DFT results

Formula & Symmetry & Method & Bulk resistivity times mean free path along the axis where the product is largest [×10⁻¹⁶ Ω m²] \\
\hline
Cu$_{4}$Pd$_{5}$Mn & #123 & r2SCAN meta-GGA & 15.6 \\